Within DD-RSH-CAM, substitutional W on the Hf site in monoclinic HfO₂ (P2₁/c, monoclinic) is found to have a zero phonon line (electron capture at charge +2) of 3.45 eV, a relaxation energy (electron capture at charge +2) of 0.99 eV, a mean phonon energy (electron capture at charge +2) of 88 meV, a lower bound on the Huang Rhys factor (electron capture at charge +2) of 11.3, a classical barrier to nonradiative capture (electron capture at charge +2) of 1.54 eV and an emission peak if radiative (electron capture at charge +2) of 2.46 eV. Substitutional W on the Ga site in beta-Ga₂O₃ (Wyckoff letter i, multiplicity 4, bonded to 6 O, mean bond length 2.00 Å) was studied in r2SCAN with HSE06 band edges (remark: an unsure finite-size correction), where its zero phonon line (electron capture at charge +3) equals 2.33 eV, its relaxation energy (electron capture at charge +3) equals 0.97 eV, its mean phonon energy (electron capture at charge +3) equals 79 meV, its lower bound on the Huang Rhys factor (electron capture at charge +3) equals 12.2, its classical barrier to nonradiative capture (electron capture at charge +3) equals 0.48 eV and its emission width at 300 K (electron capture at charge +3) equals 0.68 eV. Substitutional Au on the Si site in GeSi₃ (P4̄m2, tetragonal) (ordered alloy, Wyckoff position 2g with 2 Si and 2 Ge neighbors at an average distance of 2.38 Å) was studied in DD-RSH-CAM (remark: this method missed its lab check on levels), where its zero phonon line (hole capture at charge -1) equals 0.58 eV, its relaxation energy (hole capture at charge -1) equals 0.09 eV, its mean phonon energy (hole capture at charge -1) equals 30 meV, its lower bound on the Huang Rhys factor (hole capture at charge -1) equals 2.9, its classical barrier to nonradiative capture (hole capture at charge -1) equals 0.71 eV and its emission peak if radiative (hole capture at charge -1) equals 0.49 eV. Within DD-RSH-CAM, a Na interstitial defect in ScAl₇N₈ (Cm, monoclinic) (ordered alloy) (remark: a lower state may be missing; the carriers may be the host's own; this method missed its lab check on levels) is found to have a zero phonon line (hole capture at charge 0) of 5.57 eV, a relaxation energy (hole capture at charge 0) of 1.16 eV, a mean phonon energy (hole capture at charge 0) of 70 meV, a lower bound on the Huang Rhys factor (hole capture at charge 0) of 16.6, a classical barrier to nonradiative capture (hole capture at charge 0) of 4.17 eV and an emission peak if radiative (hole capture at charge 0) of 4.40 eV. Within DD-RSH-CAM, interstitial K in ZrO2 (Pca21) (remark: a lower state may be missing; the carriers may be the host's own; this method missed its lab check on levels) is found to have a zero phonon line (hole capture at charge 0) of 5.20 eV, a relaxation energy (hole capture at charge 0) of 1.24 eV, a mean phonon energy (hole capture at charge 0) of 62 meV, a lower bound on the Huang Rhys factor (hole capture at charge 0) of 20.1, a classical barrier to nonradiative capture (hole capture at charge 0) of 3.14 eV and an emission peak if radiative (hole capture at charge 0) of 3.95 eV. Substitutional Ge on the Y site in orthorhombic YF₃ (Pnma, orthorhombic) was studied in DD-RSH-CAM (remark: this method missed its lab check on levels), where its zero phonon line (hole capture at charge -2) equals 10.79 eV, its relaxation energy (hole capture at charge -2) equals 2.06 eV, its mean phonon energy (hole capture at charge -2) equals 40 meV, its lower bound on the Huang Rhys factor (hole capture at charge -2) equals 52.1, its classical barrier to nonradiative capture (hole capture at charge -2) equals 9.23 eV and its emission peak if radiative (hole capture at charge -2) equals 8.73 eV. Within r2SCAN with HSE06 band edges, a Mo interstitial defect in w-InN (remark: an unsure finite-size correction; a lower state may be missing; the guest may have taken a host atom's site; this method missed its lab check on levels) is found to have a zero phonon line (hole capture at charge +5) of 0.25 eV, a relaxation energy (hole capture at charge +5) of 0.90 eV, a mean phonon energy (hole capture at charge +5) of 85 meV, a lower bound on the Huang Rhys factor (hole capture at charge +5) of 10.6 and a classical barrier to nonradiative capture (hole capture at charge +5) of 0.12 eV. An Ag interstitial defect in beta-Si₃N₄ was studied in DD-RSH-CAM (remark: a lower state may be missing; this method missed its lab check on levels), where its zero phonon line (hole capture at charge 0) equals 5.33 eV, its relaxation energy (hole capture at charge 0) equals 0.81 eV, its mean phonon energy (hole capture at charge 0) equals 79 meV, its lower bound on the Huang Rhys factor (hole capture at charge 0) equals 10.2, its classical barrier to nonradiative capture (hole capture at charge 0) equals 6.37 eV and its emission peak if radiative (hole capture at charge 0) equals 4.53 eV.